Computed values

Compound, Space group, Functional, Result
C41H35FeNP2, P1, r2SCAN with spin–orbit coupling, spin splitting ΔEVB 0.00 meV; spin-orbit-induced spin splitting in the conduction band 4 meV
SrLaAuSe2S, Cmcm, r2SCAN with spin–orbit coupling, spin splitting ΔEVB 0.00 meV; linear-in-k valence-band spin-splitting parameter 0.00 eV Å; spin-orbit-induced spin splitting in the conduction band 0.00 meV; conduction band spin splitting parameter αc 0.00 eV Å
Li4AlSbO6, C2, r2SCAN with spin–orbit coupling, spin splitting ΔEVB 0.00 meV; spin-orbit-induced spin splitting in the conduction band 0.00 meV
C16H21AlClN, P-1, r2SCAN with spin–orbit coupling, spin splitting ΔEVB 0.00 meV; linear-in-k valence-band spin-splitting parameter 0.00 eV Å; spin-orbit-induced spin splitting in the conduction band 0.00 meV; conduction band spin splitting parameter αc 0.00 eV Å
MgNiPt2O6, Cmmm, r2SCAN with spin–orbit coupling, spin splitting ΔEVB 0.00 meV; linear-in-k valence-band spin-splitting parameter 0.00 eV Å; spin-orbit-induced spin splitting in the conduction band 0.00 meV; conduction band spin splitting parameter αc 0.00 eV Å
Bi2Sn2Te2S3, P-3m1, r2SCAN with spin–orbit coupling, spin splitting ΔEVB 0.00 meV; linear-in-k valence-band spin-splitting parameter 0.00 eV Å; spin-orbit-induced spin splitting in the conduction band 0.00 meV; conduction band spin splitting parameter αc 0.00 eV Å
Tl2Ta2(HP5O16)(PO4)2, P21/m, r2SCAN with spin–orbit coupling, spin splitting ΔEVB 0.00 meV; linear-in-k valence-band spin-splitting parameter 0.00 eV Å; spin-orbit-induced spin splitting in the conduction band 0.00 meV; conduction band spin splitting parameter αc 0.00 eV Å
Ba3PdSn2O9, P-3m1, r2SCAN with spin–orbit coupling, spin splitting ΔEVB 0.00 meV; linear-in-k valence-band spin-splitting parameter 0.00 eV Å; spin-orbit-induced spin splitting in the conduction band 0.00 meV; conduction band spin splitting parameter αc 0.00 eV Å
C16H10Cl4O6Zn, P-1, r2SCAN with spin–orbit coupling, spin splitting ΔEVB 0.00 meV; linear-in-k valence-band spin-splitting parameter 0.00 eV Å; spin-orbit-induced spin splitting in the conduction band 0.00 meV; conduction band spin splitting parameter αc 0.00 eV Å
caesium aluminium sulfate, P-3m1, r2SCAN with spin–orbit coupling, spin splitting ΔEVB 0.00 meV; linear-in-k valence-band spin-splitting parameter 0.00 eV Å; spin-orbit-induced spin splitting in the conduction band 0.00 meV; conduction band spin splitting parameter αc 0.00 eV Å
Y9AlSi3S21, R3, r2SCAN with spin–orbit coupling, spin splitting ΔEVB 14 meV; linear-in-k valence-band spin-splitting parameter 0.15 eV Å; spin-orbit-induced spin splitting in the conduction band 0.00 meV
Mg4TeSe3, R3m, r2SCAN with spin–orbit coupling, spin splitting ΔEVB 0.00 meV; spin-orbit-induced spin splitting in the conduction band 0.00 meV
RbLaMgSe3, Cmcm, r2SCAN with spin–orbit coupling, spin splitting ΔEVB 0.00 meV; linear-in-k valence-band spin-splitting parameter 0.00 eV Å; spin-orbit-induced spin splitting in the conduction band 0.00 meV; conduction band spin splitting parameter αc 0.00 eV Å
C11H11ClN2O2S, P-1, r2SCAN with spin–orbit coupling, spin splitting ΔEVB 0.00 meV; linear-in-k valence-band spin-splitting parameter 0.00 eV Å; spin-orbit-induced spin splitting in the conduction band 0.00 meV; conduction band spin splitting parameter αc 0.00 eV Å
NaYGe2O6, C2/c, r2SCAN with spin–orbit coupling, spin splitting ΔEVB 0.00 meV; linear-in-k valence-band spin-splitting parameter 0.00 eV Å; spin-orbit-induced spin splitting in the conduction band 0.00 meV; conduction band spin splitting parameter αc 0.00 eV Å
C10H12CdN10O4S2, P2_1/c, r2SCAN with spin–orbit coupling, spin splitting ΔEVB 0.00 meV; linear-in-k valence-band spin-splitting parameter 0.00 eV Å; spin-orbit-induced spin splitting in the conduction band 0.00 meV; conduction band spin splitting parameter αc 0.00 eV Å